Task: estimate the DFT (r2SCAN) result for the (100) surface of Cu2CdGeTe2Se2 (C2).
Answer: specific surface energy 0.30 J m-2

Q: What does hybrid DFT (HSE06) give for Al<sub>2</sub>Se<sub>2</sub>S (Imm2, No. 44)?
A: The calculated bandgap is 3.17 eV.

Task: estimate the hybrid DFT (HSE06) result for Mg3Co2O7 (P2/c).
Answer: calculated E<sub>g</sub>^dir 1.56 eV

Task: estimate the hybrid DFT (HSE06) result for Ga<sub>2</sub>TeSe<sub>2</sub> (I4<sub>1</sub>md, No. 109).
Answer: calculated E<sub>g</sub>^dir 2.66 eV and calculated band gap in the presence of spin-orbit coupling 2.33 eV

Q: What does r²SCAN+rVV10 give for Ca<sub>6</sub>Zn<sub>2</sub>O (P2<sub>1</sub>/c, No. 14)?
A: The ΔE<sub>f</sub> is -0.77 eV atom⁻¹.

Task: estimate the DFT (r2SCAN) result for InAlTe<sub>3</sub> (Cc, No. 9).
Answer: ΔE<sub>f</sub> -0.50 eV atom⁻¹

Q: What does HSE06+MBD-FI (on r²SCAN+U+rVV10's structures) give for Cr<sub>2</sub>Ta<sub>2</sub>O<sub>11</sub> (R-3m, No. 166) (scheme: MBD-FI, parts: layers)?
A: The HSE06+MBD-FI exfoliation energy is 20.3 meV Å⁻².

Task: estimate the an optimally tuned hybrid (PBE-based, with a spin-orbit correction) result for Cu2MgIn2S5 (Cm).
Answer: offset of the lowest direct gap above the band gap, calculated with the optimally tuned hybrid 0.00 eV

Task: estimate the DFT (r2SCAN) result for uranium trioxide (UO<sub>3</sub>) (Pm-3m, No. 221).
Answer: ΔV/V<sub>0</sub> on Li insertion -9.5 %, V<sub>avg</sub> for Li intercalation 3.06 V, average binding energy of interstitial Li 3.06 eV and energy of the Li-filled structure relative to competing phases -32 meV/atom

Q: What does DFT (r2SCAN) give for the Pd<sub>4</sub>Se(103) surface (P-42<sub>1</sub>c, No. 114)?
A: The specific surface energy is 1.17 J m-2.

Task: estimate the DFT (r2SCAN) result for the (111) surface of Y2Co2Si2C (C2/m).
Answer: specific surface energy 1.58 J m-2

Q: What does DFT (r2SCAN) give for B1 hafnium carbide (spin polarization neglected)?
A: The calculated bandgap is 0.00 eV.

Q: What does DFT (r2SCAN) give for Fe<sub>6</sub>Ga<sub>5</sub> (C2/m, No. 12)?
A: The crystal elongation from the Wulff construction is 1.01, the equilibrium crystal shape (ECS) flatness is 1.12, the surface area fraction of the dominant form on the equilibrium crystal shape is 15 %, the mean surface energy of the equilibrium morphology is 1.673 J m-2, the energy of formation for a particle 5 nanometres in size is 0.065 eV atom⁻¹ and the sphericity of the Wulff shape is 0.96.

Q: What does r²SCAN+rVV10 give for the Nb<sub>2</sub>SeF<sub>14</sub>(110) surface (P2<sub>1</sub>/c, No. 14)?
A: The specific surface energy is 0.14 J m-2.

Task: estimate the r²SCAN+U result for GaTi<sub>7</sub>F<sub>24</sub> (P-1, No. 2).
Answer: G-modulus 26 GPa and modulus of elasticity 54 GPa

Q: What does hybrid DFT (HSE06) give for beryllium diphosphide (BeP<sub>2</sub>) (C2/c, No. 15)?
A: The magnetic moment is 0.00 μB/atom.

Task: estimate the DFT (r2SCAN) result for the (113) surface of HfPd5Si (P4/mmm).
Answer: specific surface energy 1.81 J m-2

Task: estimate the DFT (r2SCAN) result for HfTaV4 (P4/mmm).
Answer: largest atom-resolved magnetic moment 1.87 Bohr magnetons, magnetisation μ<sub>0M</sub> 0.00 T and absolute value of the spin polarization at E<sub>F</sub> 0.00 %

Q: What does the study of a defect (r²SCAN, against HSE06's band edges) give for a P<sub>i</sub> center in Al<sub>2</sub>HfO<sub>5</sub> (Cmcm, No. 63)?
A: The mid-gap defect formation energy in the most favourable chemical-potential limit is 0.87 eV and the energy to form the interstitial from its elemental reservoir at a mid-gap Fermi level is 0.87 eV.

Q: What does r²SCAN+rVV10 give for MgPdIn (F-43m, No. 216)?
A: The G-modulus is 19 GPa and the modulus of elasticity is 52 GPa.

Task: estimate the HSEsol result for CrCu<sub>3</sub>Si<sub>8</sub>P<sub>12</sub> (P1, No. 1).
Answer: ΔE<sub>f</sub> -0.25 eV atom⁻¹

Q: What does r²SCAN+rVV10 give for a v<sub>Ag</sub><sup>0</sup> center in Ag<sub>2</sub>MgSiSe<sub>4</sub> (I-4, No. 82) (Ag-rich)?
A: The ΔE<sub>f</sub> is 0.75 eV.

Q: What does DFT (r2SCAN) give for LaIr<sub>7</sub> (Fm-3m, No. 225)?
A: The magnetic moment is 0.00 μB/atom.

Q: What does r²SCAN+rVV10 give for LiLaBi (P6<sub>3</sub>/mmc, No. 194)?
A: The atomic volume is 26.9 Å3/atom.